Simulation summary

Crystal, Space group, Case, Method, Calculated smallest direct gap [eV]
Al2PAs, P3m1, on the lattice of Ga2PAs, revPBE, 1.835
monoclinic Zn2GeSiN4, "P21, #4", -3% [100] uniaxial strain, PBE+D3, 2.556